Computed values

DFT-HSE06 gives a (100) thin film of SnPd$_{2}$Ca (about 8 Å thick (on the ordered crystal's own axes), with Ge for the outermost Sn) a work function of 3.09 eV.
PBEsol0 gives PbCa$_{3}$Ge$_{2}$O$_{8}$ [C2] a modulus of rigidity (Hill average) of 36.32 GPa, an E$_{Hill}$ of 97.03 GPa, a Γ-point frequency of the computational cell's topmost phonon branch of 787.6 1/cm, a Poisson's ratio (Hill) of 0.336, a polycrystalline longitudinal elastic wave velocity v$_{l}$ of 5.395 km/s and a shear sound speed (polycrystalline) of 2.684 km/s.
r2SCAN+rVV10 gives the (010) surface of Ti3MoCo2Si3 [Amm2] (21.5 Å film) an electronic density of states near the Fermi level (within about 0.2 eV) of 0.627 states/eV per atom.
rev-vdW-DF2 gives the point defect Pb$_{\mathrm{As}}$ (4-fold site) in Rh$_{4}$TiCa$_{2}$As$_{3}$ [P$\bar{4}$m2] (1 in 9) (remark: doubtful: it includes the strain energy of another functional's geometry) a substitutional energy of 1.95 eV.
HSE03 gives a (010) thin film of NbZr$_{3}$Hf (about 14 Å thick (on the ordered crystal's own axes), with Sc for the outermost Zr) a work function of 3.70 eV.
PET-MAD-S 1.6 (machine-learned potential) gives a neutral Au vacancy (4-fold site) in Ba2MgAu3Zn4 [P-4m2] (30-atom cell, from the pure elements) an E$_{form}$ of 1.78 eV.
DFT-r2SCAN gives the (100) face of cherepanovite (RhAs) (11.2 Å film) an electronic density of states near the Fermi level (within about 0.2 eV) of 0.608 states/eV per atom.
DFT-r2SCAN gives the neutral point defect Cr$_{\mathrm{Pd}}$ in L12 Pd$_{3}$Cr (32-atom cell) an electronic density of states near the Fermi level (within about 0.4 eV) of 1.010 states/eV per atom, a spin polarisation in the vicinity of the Fermi level of 8.17 %, a total magnetic moment per cell of 3.609 μB and a largest atomic spin magnetic moment of 3.619 μB.
r2SCAN+D3(BJ) gives an ultrathin sheet of ReWS$_{2}$Se$_{2}$ [Cm] (1 layer) an absorptance of the freestanding film at 589 nm of 4.606 % and an absorptance of the freestanding film at 193 nm of 15.01 %.
PBEsol+DMFT gives the neutral point defect Y$_{\mathrm{Al}}$ (12-fold site) in Al$_{5}$Mn$_{2}$Y [I4/mmm] (32-atom cell) a maximum long-time d-shell magnetic moment in the paramagnetic phase of 2.756 μB and a largest unscreened (instantaneous) d-shell local moment of 3.106 μB.
HISS gives the (100) face of ZnHg$_{3}$CdSe$_{5}$ [Imm2] (8.5 Å film) a valence band maximum below the vacuum level of 6.19 eV.
DFT (LDA) predicts that a (110) thin film of MnTlCs$_{2}$Cl$_{6}$ (about 8 Å thick (on the ordered crystal's own axes)) has an electronic density of states near the Fermi level (within about 0.2 eV) of 0.396 states/eV per atom, a spin polarisation in the vicinity of the Fermi level of 100 % and a largest atomic spin magnetic moment of 3.643 μB.